{"formula": "zinc fluorozirconate", "sg": "R-3, rhombohedral", "xc": "DFT (PBEsol)", "lattice constant a [Å]": 5.678, "lattice constant c [Å]": 13.95, "density [g/cm³]": 3.463, "mean distance to the nearest neighbour [Å]": 2.008, "shortest distance from Zr to its first shell of neighbours [Å]": 2.007, "longest distance from Zr to its first shell of neighbours [Å]": 2.007}
{"formula": "HfZr2TiO8", "sg": "Pm, monoclinic", "case": "(001) in-plane biaxial strain of +3%", "xc": "G0W0+BSE", "binding energy of the lowest direct exciton [eV]": 1.424, "energy of the lowest bright exciton [eV]": 4.500, "refractive index at 589 nm with excitons": 1.854}
{"formula": "Zr3TiC", "sg": "Pm-3m", "xc": "TM", "formation energy [eV/atom]": -0.27}
{"formula": "ScCuSnS3", "sg": "Cmc2_1, orthorhombic", "xc": "DFT (PBEsol)", "remark": "doubtful", "mean electronic relative permittivity": 12.50, "long-wavelength refractive index (mean over directions)": 3.536}
{"formula": "CaIr2As2", "sg": "I4/mmm, tetragonal", "xc": "hybrid DFT (HSE06)", "calculated band gap [eV]": 0.00}
{"formula": "AgCuAl", "sg": "Cc, monoclinic", "xc": "DFT-LDA", "remark": "doubtful: it includes the strain energy of another functional's geometry", "formation energy [eV/atom]": -0.13}
{"formula": "lonsdaleite (C)", "sg": "P63/mmc", "xc": "DFT (PBEsol)", "bulk modulus [GPa]": 451, "observed": "C (diamond, Fd-3m): bulk modulus = 443 GPa"}
{"formula": "HfZr3In2", "sg": "P-3m1", "xc": "revTPSS", "remark": "doubtful: it includes the strain energy of another functional's geometry", "formation energy [eV/atom]": -0.28}
{"formula": "BaCuSi2", "sg": "R-3m, rhombohedral", "xc": "DFT (PBEsol)", "volume [Å³/atom]": 20.8}
{"formula": "nickel orthogermanate", "sg": "Fd-3m, cubic", "case": "at p = 16 GPa", "xc": "vdW-DF2", "volume [Å³/atom]": 10.1}
{"formula": "SrGaN", "sg": "P4/nmm, tetragonal", "case": "uniaxial strain ∥ [100]: -2%", "xc": "DFT (PBEsol)", "density of states within about 0.2 eV of the Fermi level [states/eV per atom]": 0.176, "energy relative to the unstrained cell [meV/atom]": 2.045, "uniaxial stress, positive in tension [GPa]": -1.850}
{"formula": "B2NP", "sg": "Pmn2_1, orthorhombic", "case": "uniaxial strain ∥ [010]: -1.5%", "xc": "r2SCAN0", "calculated smallest direct gap [eV]": 2.484}
{"formula": "Cd2Mg2S3Te", "sg": "R3m, rhombohedral", "xc": "hybrid DFT (HSE06)", "calculated band gap [eV]": 1.15}
{"formula": "beta-elemental tin", "sg": "I4_1/amd, tetragonal", "case": "(100) in-plane biaxial strain of +2.4%", "xc": "GFN1-xTB (tight binding)", "remark": "doubtful", "energy relative to the unstrained cell [meV/atom]": -145.5, "mean in-plane stress, positive in tension [GPa]": -4.141}
{"formula": "α-cadmium diphosphide", "case": "uniaxial strain ∥ [010]: -1.5%", "xc": "evGW0@r2SCAN", "calculated band gap [eV]": 2.17, "observed": "unstrained CdP2 (phase not stated): band gap = 1.93 eV (approximate)"}
{"formula": "V7Cr", "sg": "I4/mmm, tetragonal", "xc": "PET-OMat-S (machine-learned potential)", "formation energy [eV/atom]": -0.01}